First-principles data

Mn4O9Ta2 [P-3c1, no. 165] | HSE06, on the structure from r²SCAN+U | electronic permittivity 4.28
Ba2LuTaO6 (barium lutetium tantalate) [Fm-3m, no. 225] | r²SCAN0 | electronic permittivity 3.92 | lowest optical vibration at Γ 26 cm⁻¹ | highest vibration at Γ, with the longitudinal shift 855 cm⁻¹
HfO4Zn2 [P4122, no. 91] | B3LYP | electronic permittivity 3.88 | lowest optical vibration at Γ 56 cm⁻¹ | highest vibration at Γ, with the longitudinal shift 678 cm⁻¹
La2Zr2O7 [Fd-3m] | r²SCANh | electronic permittivity 4.25 | lowest optical vibration at Γ 55 cm⁻¹ | highest vibration at Γ, with the longitudinal shift 747 cm⁻¹
stannite CuGaS4Zn2 | r2SCAN meta-GGA | electronic permittivity 6.29 | lowest optical vibration at Γ 87 cm⁻¹ | highest vibration at Γ, with the longitudinal shift 379 cm⁻¹ | mean frequency of the polar vibrations 279 cm⁻¹
Ga2SiTe [I-42d, no. 122] | HSE06+D3 | electronic permittivity 11.28 | lowest optical vibration at Γ 61 cm⁻¹ | highest vibration at Γ, with the longitudinal shift 433 cm⁻¹
AlCdSbTe [R3m, no. 160] | r²SCANh | electronic permittivity 8.52 | lowest optical vibration at Γ 40 cm⁻¹ | highest vibration at Γ, with the longitudinal shift 322 cm⁻¹
Y2Ge2O7 [P21/c] | r2SCAN meta-GGA | electronic permittivity 3.31 | lowest optical vibration at Γ -44 cm⁻¹ | highest vibration at Γ, with the longitudinal shift 1009 cm⁻¹